| compound | space group | case | functional | remark | result | expt. |
|---|---|---|---|---|---|---|
| ZnBeSe2 | Pna21, No. 33 | - | the study of doping limits (r2SCAN, against HSE06's band edges) | - | lowest Fermi level attainable by p-type doping, referenced to the VBM -0.62 eV; n-type doping limit below the conduction band minimum 0.96 eV | - |
| Ra5Nb10O19 | I4/mmm | - | DFT (r2SCAN) | - | E_form -2.75 eV atom⁻¹ | - |
| SmNiO3 | R-3, No. 148 | - | r2SCAN+U | 4f moments left out | maximum local magnetic moment 1.43 μ_B; magnetization 0.22 T; energy of the lowest non-ferromagnetic order relative to the ferromagnetic state 33 meV per magnetic atom | - |
| Sr3P2O | P4/mbm | (210) surface | DFT (r2SCAN) | may be polar | surface energy 0.88 J/m^2 | - |
| BP | P42/mnm | - | HSE06 with spin-orbit coupling | - | calculated band gap 1.07 eV | BP (adamantine, F-43m): band gap = 2.0 eV (300 K) |
| RhCu12Ga3 | P4/mmm, No. 123 | - | DFT (r2SCAN) | - | magnetic moment per atom 0.00 μ_B/atom | - |
| La4IrCd6Sn6 | Im-3m, No. 229 | - | DFT (r2SCAN) | - | magnetic moment per atom 0.00 μ_B/atom | - |
| BaAuSb(110) surface | F-43m, No. 216 | - | DFT (r2SCAN) | perhaps lowered by a distortion | surface energy 0.20 J/m^2 | - |
| cubic perovskite AgMgF3 | Pm-3m | - | r2SCAN+rVV10 | - | calculated band gap 2.64 eV | - |
| Pb12HgZr11O36 | P1, No. 1 | - | hybrid DFT (HSE06) | - | E_form -2.32 eV atom⁻¹ | - |
| Mg2Ti2Ru | I4/mmm, No. 139 | - | SCAN | - | E_form -0.25 eV atom⁻¹ | - |
| LiMnSb3O10 | P42nm, No. 102 | - | r2SCAN+U | - | maximum local magnetic moment 2.47 μ_B; magnetization 0.00 T; energy of the lowest non-ferromagnetic order relative to the ferromagnetic state -1 meV per magnetic atom | - |
| CuCrO4 | Pnma, No. 62 | - | r2SCAN+U+rVV10 | - | mean atomic volume 11.9 A^3/atom | - |
| Ti3N | P63/mmc, No. 194 | - | DFT (r2SCAN) | - | theoretical density 4.81 g/cm^3; decomposition energy ΔE_d (compound minus competing phases) 70 meV atom⁻¹; cohesive energy of the solid 5.73 eV atom⁻¹; electronic DOS g(E_F) 0.91 per eV per atom | - |
| Ca7Bi2S10 | P1 | - | DFT (r2SCAN) | - | E_form -1.90 eV atom⁻¹ | - |
| Zr7W2Ge2C8(0001) surface | P63/mmc, No. 194 | - | DFT (LDA) | - | surface energy 1.36 J/m^2 | - |